formula; symmetry; case; method; remark; result
Ca2AuN; Cmcm; (110) surface, 6.8 Å film; r2SCAN meta-GGA; -; conduction band minimum below the vacuum level 2.3 eV
MgCuIn4 intermetallic; #140; neutral In vacancy defect (v_{In}), 24-atom cell, chemical potentials of the pure elements; rev-vdW-DF2; doubtful: it includes the strain energy of another functional's geometry; defect formation energy 0.5 eV
CoPtNi3Al3; P4mm; -; HSE06 hybrid DFT; -; electronic density of states near the Fermi level (within about 0.2 eV) 0.337 states/eV per atom
V8Au2AlSiB4; Imm2; -; MACE-MPA-0 (machine-learned potential); -; V/N 13 Å³/atom